| compound | space group | case | method | remark | result |
|---|---|---|---|---|---|
| CaSn3 | No. 221 | - | r2SCAN | - | theoretical VBM–CBM gap 0.00 eV |
| TiTaMo4 | No. 65 | - | LDA | - | theoretical VBM–CBM gap 0.00 eV |
| PbZrO3 | Amm2 | +1.5% uniaxial strain along [001] | HSE06 | - | electron effective mass m* 0.35 m₀ |
| Y3PdNiCuAl3 | No. 174 | - | HSE06 | without LO-TO splitting | ω_max(Γ) 297 cm^-1 |
| ordered Sn0.75Si0.75Ge0.5C | No. 8 | +0.8% (001) biaxial strain | LDA | - | D(E) averaged from about 0.4 eV below to about 0.4 eV above E_F 0.121 states/eV per atom |
| ordered Cs1.5K0.5AgAs | No. 6 | - | HSE06 | - | electron effective mass m* 0.32 m₀ |
| ordered Sn1.5Si1.5C4 | No. 160 | - | MACE-MPA-0 (machine-learned potential) | - | compression modulus 172 GPa |
| VMnCoNi | No. 47 | - | MACE-MPA-0 (machine-learned potential) | without LO-TO splitting | ω_max(Γ) 277 cm^-1 |
| TiCo6Al6 | No. 71 | -1% (001) biaxial strain | PBEsol | - | lattice parameter a 4.814 Å; b 7.907 Å; c-axis lattice parameter 8.411 Å; calculated density 5.843 g/cm³; ⟨d_NN⟩ 2.435 Å; shortest bond length from Ti to its first coordination sphere 2.614 Å |
| AlInSe3 | No. 160 | - | SG4 | doubtful: it includes the strain energy of another functional's geometry | enthalpy of formation -0.61 eV per atom |
| ordered CoGa0.75Al0.25 | No. 166 | at 1.5 GPa | PBEsol | - | D(E) averaged from about 0.2 eV below to about 0.2 eV above E_F 0.638 states/eV per atom |
| Mn3WO8 | No. 3 | - | PBEsol | not the ground state | magnetic moment 0.92 Bohr magnetons per atom |